Simulation summary

| Formula | System | Functional | Remark | ΔBE(Mg 2p) vs. defect-free bulk [eV] |
|---|---|---|---|---|
| rock-salt magnesia | vacant O site neighboring N incorporated on the O sublattice, charge -1, atom: Mg with 1 N at 2.05 Å and 4 O at 2.11 to 2.16 Å, 2.1 Å from the defect | HSE06 ΔSCF on r2SCAN geometries | such values missed their lab check, which had only other elements; the frozen core may make Mg's shifts 10 to 20% too large | -1.30 |